Calculated properties

| formula | space group | system | functional | remark | formation energy [eV] | expt. |
|---|---|---|---|---|---|---|
| trigonal gallium arsenide GaAs | #156 | neutral $\mathrm{O_{i}}$, 36-site supercell, μ_Ga at the Ga-rich limit | DFT-PBE | doubtful: it includes the strain energy of another functional's geometry | -0.66 | - |
| trigonal indium gallium aluminum nitride InGaAlN$_3$ | #156 | neutral $\mathrm{Al_{Ga}}$ (site 1 of 2), relative to the pure elements, supercell of 36 atoms | DFT-PBEsol | - | -1.69 | - |
| rhombohedral yttrium indium gallium oxide YIn$_2$GaO$_6$ | #146 | neutral $\mathrm{Ga_{Y}}$, relative to the pure elements, supercell of 40 atoms | DFT (r2SCAN) | doubtful: it includes the strain energy of another functional's geometry | 5.50 | - |
| rhombohedral hafnium tantalum silicide HfTaSi$_2$ | #166 | neutral $\mathrm{Va_{Si}}$, relative to the pure elements, supercell of 28 atoms | DFT-PBE | doubtful: it includes the strain energy of another functional's geometry | 1.50 | - |
| orthorhombic ordered Hf$_{0.5}$Ti$_{0.5}$O$_2$ | #31 | neutral $\mathrm{Hf_{Ti}}$, relative to the pure elements, supercell of 24 atoms | vdW-DF2 | - | -1.16 | - |
| chalcopyrite MgSiP$_2$ | - | neutral $\mathrm{Va_{P}}$, relative to the pure elements, supercell of 32 atoms | DFT (r2SCAN) | doubtful: it includes the strain energy of another functional's geometry | 3.32 | - |
| WMoAl10 | P312 | neutral Al vacancy (site 3 of 5), 36-atom cell, from the pure elements | PET-OMat-S (machine-learned potential) | - | 1.51 | - |
| cubic tin lead selenide Sn$_3$PbSe$_4$ | #221 | neutral $\mathrm{Va_{Se}}$ (next to 6 Sn), relative to the pure elements, supercell of 32 atoms | DFT-PBE | doubtful: it includes the strain energy of another functional's geometry | 1.94 | - |
| rhombohedral chromium aluminum oxide CrAl$_3$O$_6$ | #146 | neutral $\mathrm{Va_{Al}}$ (site 1 of 3), relative to the pure elements, supercell of 40 atoms | DFT-PBE | - | 7.05 | - |
| CuAu-ordered In$_{0.5}$Ga$_{0.5}$Sb | #115 | neutral $\mathrm{Li_{i}}$, relative to the pure elements, supercell of 32 atoms | PET-OMAD-S (machine-learned potential) | - | -0.74 | - |
| monoclinic yttrium gallium aluminum nitride YGaAl$_4$N$_6$ | #8 | neutral $\mathrm{Va_{N}}$ (site 1 of 6), relative to the pure elements, supercell of 36 atoms | DFT-PBEsol | - | 3.02 | - |
| orthorhombic sodium strontium cadmium antimonide Na$_2$SrCdSb$_2$ | #26 | neutral $\mathrm{Va_{Cd}}$, relative to the pure elements, supercell of 24 atoms | AM05 | doubtful: it includes the strain energy of another functional's geometry | 1.76 | - |
| orthorhombic BaSi$_6$N$_8$O | #44 | neutral $\mathrm{Si_{i}}$, relative to the pure elements, supercell of 32 atoms | PET-OMat-S (machine-learned potential) | - | 4.18 | - |
| trigonal Ge$_5$Sn | #156 | neutral $\mathrm{Va_{Ge}}$ (site 4 of 5), 24-site supercell, μ_Sn at the Sn-rich limit | DFT-PBEsol | - | 2.23 | - |
| SiCO4 | C2221 | neutral O interstitial, 24-atom cell, from the pure elements | SCAN | doubtful: it includes the strain energy of another functional's geometry | 1.96 | - |
| Si2CGe | P3m1 | neutral Cu interstitial, 32-atom cell, from the pure elements | MACE-MPA-0 (machine-learned potential) | - | 1.64 | - |
| cubic Si$_3$P$_4$ | #220 | neutral $\mathrm{Va_{P}}$, 28-site supercell, μ_Si at the Si-rich limit | MACE-MPA-0 (machine-learned potential) | - | 1.43 | - |
| cubic ordered Sn$_{0.125}$Si$_{0.875}$ | #215 | neutral $\mathrm{Va_{Sn}}$, 64-site supercell, μ_Sn at the Sn-rich limit | DFT (LDA) | doubtful: it includes the strain energy of another functional's geometry | 3.21 | - |
| orthorhombic Ga$_3$AlPAs$_3$ | #38 | neutral $\mathrm{Va_{Al}}$, relative to the pure elements, supercell of 32 atoms | DFT-PBE | - | 3.48 | - |
| TiNbMoSi6 | P2 | neutral Nb vacancy, 36-atom cell, from the pure elements | DFT (r2SCAN) | - | 3.97 | - |
| trigonal WHfS$_2$Se$_2$ | #156 | neutral $\mathrm{S_{Se}}$ (next to 3 W), relative to the pure elements, supercell of 24 atoms | LAK | doubtful: it includes the strain energy of another functional's geometry | -0.46 | - |
| GeSi5C6 | P3m1 | neutral Cu interstitial, 48-atom cell, from the pure elements | DFT (r2SCAN) | - | 6.09 | - |
| CrPAs | C2/m | neutral P-on-As antisite, 36-atom cell, from the pure elements | DFT (r2SCAN) | doubtful: it includes the strain energy of another functional's geometry | -0.39 | - |
| wurtzite HgTe | - | neutral $\mathrm{Va_{Hg}}$, 36-site supercell, μ_Hg at the Hg-rich limit | DFT-PBEsol | - | 1.44 | - |
| Al2SeS | - | neutral Al vacancy (next to 1 Al and 3 Se) in a sheet, 36-atom cell, from the pure elements | DFT-PBEsol | - | 2.48 | - |
| trigonal ordered WS$_{1.75}$Se$_{0.25}$ | #156 | neutral $\mathrm{Va_{W}}$ (site 1 of 4), relative to the pure elements, supercell of 48 atoms | PBE+D3(BJ) | - | 6.36 | - |
| rhombohedral GeSb$_2$Te$_4$ | #160 | neutral $\mathrm{Ge_{Sb}}$ (site 1 of 2), relative to the pure elements, supercell of 28 atoms | rev-vdW-DF2 | - | 0.02 | - |
| rhombohedral yttrium scandium nitride Y$_2$Sc$_3$N$_5$ | #166 | neutral $\mathrm{Va_{Y}}$, relative to the pure elements, supercell of 30 atoms | PW91 | doubtful: it includes the strain energy of another functional's geometry | 8.20 | - |
| orthorhombic MgZnSiO$_4$ | #74 | neutral $\mathrm{O_{i}}$, relative to the pure elements, supercell of 28 atoms | DFT-PBEsol | - | 1.46 | - |
| cubic V | #229 | neutral $\mathrm{Va_{V}}$, relative to the pure elements, supercell of 32 atoms | EAM (force field) | - | 2.64 | V (Im-3m): vacancy formation energy 2.1 eV (monovacancy formation enthalpy, positron annihilation) |
| rhombohedral scandium indium aluminum nitride Sc$_2$In$_2$AlN$_5$ | #160 | neutral $\mathrm{Va_{In}}$ (site 2 of 2), relative to the pure elements, supercell of 40 atoms | DFT-PBEsol | - | 4.50 | - |
| half-Heusler TiPtSn | - | neutral $\mathrm{Va_{Pt}}$, relative to the pure elements, supercell of 24 atoms | DFT (r2SCAN) | - | 3.89 | - |